crystal & space group & theory & average nearest-neighbor distance around K (CN = 13) [Å] \\
\hline
K$_{2}$Ag$_{4}$S$_{3}$ & C2/m, #12 & r2SCAN & 3.486 \\